DFT (r2SCAN) run on ScZr2CS2 (space group R-3m) finished: shear modulus G = 99 GPa, modulus of elasticity = 243 GPa
LDA against the same mixture run on NiZnGe (space group F-43m), compare: mixture finished: energy above the competing phase assemblage in the local-density approximation = 63 meV/atom
DFT (PBEsol) run on Sm5NiBi3 (space group P63/mcm) (remark: 4f moments left out) finished: magnetic moment per atom = 0.00 μ_B/atom
HSEsol run on K2BaSbH (space group P4/mmm) finished: volume = 30.3 Å3/atom
r²SCAN+U run on double perovskite Nd2NiRuO6 finished: volume = 12.1 Å3/atom
DFT (r2SCAN) run on LiGaSi2O6 (space group Pma2) finished: theoretical Eg^dir = 5.30 eV
DFT (r2SCAN) run on Ba3Zr4SnO12 (space group R3m) finished: ΔEf = -3.34 eV atom⁻¹
DFT (r2SCAN) run on Cs3YF6 (space group Fm-3m) finished: ρ_calc = 4.08 g cm⁻³, E_hull (compound itself excluded from the hull) = 35 meV/atom, E_coh = 4.68 eV atom⁻¹
DFT (r2SCAN) run on SbBO4 (space group Cmcm) finished: ΔEf = -1.82 eV atom⁻¹
DFT (r2SCAN) run on ordered W2Ge0.5Si0.5 (space group I422) finished: volume = 14.8 Å3/atom
r²SCAN+rVV10 run on BiCrCl6 (space group P-31c) finished: ρ_calc = 3.71 g cm⁻³, E_hull (compound itself excluded from the hull) = 25 meV/atom, E_coh = 3.15 eV atom⁻¹
PBE with independent particles and HSE06's gap, at long wavelengths run on PmLuO3 (space group Cm), gap: HSE06, wavelength: 589, thickness: 500 finished: static refractive index in the independent-particle approximation = 2.05, zero-frequency birefringence at the independent-particle level = 0.043